First-principles data

We ran r²SCAN-D4//rev-vdW-DF2 on solid Zr2(NMe2)8 (molecular crystal, space group C2/c, 2 formula units per primitive cell, hypothetical packing copied from the Hf analogue) (remark: the same calculation in rev-vdW-DF2 missed its lab check on differences between like compounds; melting and decomposition are ignored; this method overstates metal-organics' vapor pressures, on average over tenfold; a very soft mode may overstate the entropy and pressure) and found that its log10 of the vapor pressure in Pa (-25 °C) is 0.6.
When a vacuum-separated Hf0.5Zr0.5O2 (011) slab containing 8 cation layers and constructed from the monoclinic structure (space group P21/c) (Hf and Zr in alternate planes, with 1 × (O added as a peroxide) on each face per 38 Å² cell) is calculated with r²SCAN+rVV10 (remark: not checked against measurements), the mean cation Bader charge in cation layer 1 (counted from the face with the higher vacuum level) is 2.60 e, the mean cation Bader charge in cation layer 2 (counted from the face with the higher vacuum level) is 2.64 e, the mean cation Bader charge in cation layer 3 (counted from the face with the higher vacuum level) is 2.66 e, the mean cation Bader charge in cation layer 4 (counted from the face with the higher vacuum level) is 2.66 e, the mean cation Bader charge in cation layer 5 (counted from the face with the higher vacuum level) is 2.66 e and the mean cation Bader charge in cation layer 6 (counted from the face with the higher vacuum level) is 2.67 e.
When an In atom (bonded to 5 O; 3.61 Å from the defect) at an O vacancy (charge 0; the missing O was bonded to 1 In and 2 Ga; nearest metals In at 1.8 Å, Ga at 1.8 Å, Ga at 2.7 Å, Ga at 3.0 Å and In at 3.6 Å) in amorphous In-Ga oxide (In:Ga = 2:1) is calculated with DFT (r2SCAN) (remark: such values missed their lab check, which had only other elements; a learned potential made the glass; the structure isn't a minimum in HSE06; it may ionize in a larger cell), the quadrupole coupling C_Q of ¹¹⁵In is -322 MHz and the field-gradient asymmetry η is 0.89.
We ran DFT (r2SCAN) on Li incorporated on the Zr sublattice in monoclinic zirconium dioxide (charge -3, C1 symmetry, atom: the defect's Li, with 4 O as neighbours) and found that its on-site force constant (stiffest axis, with all other atoms held) is 3.71 eV/Å², its on-site force constant (middle axis, with all other atoms held) is 1.98 eV/Å² and its on-site force constant (softest axis, with all other atoms held) is 1.44 eV/Å².
When In2O3 (Ia-3) with Se on 3.12% of the In sites (9.5×10²⁰ cm⁻³) (periodic array of neutral dopants, site beside 6 O, at the undoped r2SCAN lattice, site symmetry 1, no spin-orbit coupling) is calculated with TASK on r²SCAN geometries (remark: the same calculation in HSE06 missed its lab check; another form is close in energy, and other methods may prefer it), the theoretical change in the band gap (undoped host with as many electrons in jellium) is -0.053 eV, the rise of the absorption edge (undoped host with as many electrons in jellium) is 1.084 eV, the optical effective mass (undoped host with as many electrons in jellium) is 0.395 m_e and the unscreened plasma energy (undoped host with as many electrons in jellium) is 1.83 eV.
We ran r²SCAN+rVV10 on a regular Si-N bond adjacent to the Si3N4/Si(001) interface (1.7 Å into the amorphous Si3N4 from interface 2, total charge 0, reaction: among the atoms of Si-N + H2, a step that breaks H-H and forms Si-H and N-H) (remark: one path at one site in one model; not checked against measurements) and found that its energy of the initial state relative to the neutral site alone and H2 in the gas is 0.68 eV and its energy of the final state relative to the neutral site alone and H2 in the gas is 1.97 eV.
When a Mo atom (in F5Mo; bonded to 5 F, and to O of the surface) of reacted MoF6 (split into F5MoO (with O from the slab, on Zn) and F (on Zn)) on fluorinated wurtzite ZnO(10-10) with 11.9 F per nm² (coverage 0.75 per nm²) is calculated with r²SCAN+rVV10 (remark: the surface is metastable, as it has a lower form; other products may be lower), the shortest bond length Mo-F is 1.82 Å, the longest bond length Mo-F is 2.09 Å, the bond length Mo-O (to the surface) is 1.66 Å and the height above the adsorbate-free surface's top heavy atom is 1.0 Å.
We ran RPBE on PBEsol geometries on Mg_Zr at an edge ⟨a⟩ dislocation with a prismatic glide plane in zirconium (space group P6_3/mmc) (Burgers vector 1/3⟨11-20⟩, line along [0001], glide plane (1-100), one defect per 10.2 Å of line) (remark: the same calculation in r2SCAN missed its lab check in other metals) and found that its binding energy to the dislocation (positive if they attract) is 0.13 eV.
We ran harmonic transition-state theory on rev-vdW-DF2 on the reaction Cu(CH3N(CH3)CH2C(CH3)O)(dmap)* → Cu(dmap)* + CH3N(CH3)CH2C(CH3)O* on Al/Cu-terminated θ-CuAl2(101) (dmap: 1-dimethylamino-2-propoxide) (remark: this method missed its lab check on barriers) and found that its log10 of the backward rate constant in s⁻¹ (300 °C, per site at unit coverages) is -2.0.
When Li incorporated on the Ga sublattice complexed with Mg incorporated on the Ga sublattice in gallium(III) nitride (net spin 1 μB at charge -2 and 0 μB at charge -3) is calculated with HISS (remark: the pair isn't bound at some charges; such barriers missed their lab check, and real ones can be far lower), the classical capture barrier from the configuration-coordinate curves (electron capture at charge -2) is 0.15 eV, the Marcus capture barrier (electron capture at charge -2) is 0.17 eV and the Marcus capture barrier (hole capture at charge -3) is 0.74 eV.
When an O atom (bonded to 4 In at 2.11 to 2.35 Å) in amorphous In-Ga-Zn oxide (In:Ga:Zn = 10:1:1) (defect-free, quenched sample 7) is calculated with HSE06 on r²SCAN geometries (remark: such values missed their lab check; a learned potential made the glass; the sign means little, as η is near 1), the quadrupole coupling C_Q of ¹⁷O is -2.57 MHz.
We ran DFT (r2SCAN) on a free-standing 1.04 nm diameter [100] nanowire of TiSi2 (space group Cmcm) (21 atoms per repeat, as Ti7Si14, 300 K, current along the wire) (remark: not checked against measurements) and found that its ballistic conductance is 5.43 G₀, its ballistic conductance per cross-sectional area is 0.498 ×10¹⁵ S/m², its ratio to the bulk's ballistic conductance per area is 1.38 and its ratio to the bulk's conductivity (at the same constant relaxation time) is 1.25.
We ran r²SCAN+rVV10 on the band of the antisymmetric Hf-Cl stretch of Cl bonded to Hf (mixed with the symmetric Hf-N stretch of NH2 bonded to Hf and Si; one mode per cell) at the reacting site after the step N-H* + HfCl4 → N-HfCl3* + HCl on α-cristobalite SiO2(101) surface with 4.9 NH2/nm² (1.6 nm² cell) (remark: one of several forms of this termination; the product may have lower forms) and found that its mean length of the stretching bonds is 2.415 Å and its Cartesian force constant between the bond's two atoms (along the bond) is 8.7 eV/Å².
When an O atom (bonded to H and Si, and to Mo of the surface) of intact adsorbed SiMe3(OH) on bare Mo(110) (coverage 0.89 per nm²) is calculated with RPBE ΔSCF on r²SCAN+rVV10 geometries (remark: its lab check passed, but had no case like this), the core-level O 1s binding energy (from the Fermi level, calibrated to one measured line) is 532.71 eV.
When the elementary step AlH(CH3)2* → Al(CH3)2* + H* on NiAl(110) (Al/Ni termination) precovered with 3.0 ethylcyclopentadienyl (EtCp) per nm² (1.64 nm² cell) is calculated with optB88-vdW//rev-vdW-DF2 (remark: the same calculation in rev-vdW-DF2 missed its lab check on clean surfaces' barriers; the layer rearranges into a higher form than its reference, and a lower one may exist; the clean surface's cell may differ in width), the energy of the transition state less that on the clean surface, both relative to the gas is 0.56 eV.
When the reactant complex of the gas-phase protolysis MoI4 + N2H4 → Mo(NH2NH)I3 + HI (triplet) is calculated with ωB97X-D3(BJ), the H-I distance (bond that the reaction forms) is 2.93 Å and the H-I Mayer bond order (bond that the reaction forms) is 0.03.